Computed values

r2SCAN predicts that the (100) surface of HoS in Fm-3m (ending in HoS over HoS) has a surface formation energy of 0.67 J/m^2. r2SCAN+rVV10 predicts that the (101) surface of BaSnSb2 in I4/mcm (ending in Sb over BaSn) has a surface formation energy of 0.62 J/m^2. Experiment gives MgO (Fm-3m) a mean surface energy of 1.04 J/m² (total surface energy, extrapolated to 0 K, heat of solution). r2SCAN predicts that the (110) surface of MgO in Fm-3m (ending in half a plane of MgO over MgO) has a surface formation energy of 1.83 J/m^2. r2SCAN gives the (010) surface of Ca2CrN3 in P-1 (ending in Ca over N) (remark: The ionisation energy lies outside the usual range, so it may be wrong) a surface formation energy of 1.19 J/m^2. r2SCAN gives Ga10PdBa2(100) surface in I4/mmm, #139 (top layer Ga10PdBa2, then Ga10PdBa2) a surface formation energy of 0.80 J/m^2. r2SCAN gives the (110) surface of MgGeAs2 in I-42d (ending in As over MgGe) a surface formation energy of 0.67 J/m^2. r2SCAN gives Cu4YCaSi4(001) surface in P4/mmm, #123 (top layer half a layer of Ca, then Si) a surface formation energy of 1.62 J/m^2. r2SCAN gives W2CuLi2O8(2-10) surface in P-1, #2 (top layer O (out of CuO4), then LiO2, W, CuO3 (out of CuO4) and W) a surface formation energy of 0.80 J/m^2. r2SCAN predicts that Pd3B(010) surface in Pnma, #62 (top layer Pd, then PdB) has a surface formation energy of 1.57 J/m^2. r2SCAN gives InAuSr(101) surface in Pnma, #62 (top layer SrAu, then Sr) a surface formation energy of 0.61 J/m^2. r2SCAN+U gives Ti5La4Si4O22(010) surface in C2/m, #12 (top layer half a layer of Ti2O12, then La4Ti3Si4O10) a surface formation energy of 1.52 J/m^2. r2SCAN predicts that SnAgLi2(110) surface in F-43m, #216 (top layer SnAgLi2, then SnAgLi2) has a surface formation energy of 0.76 J/m^2.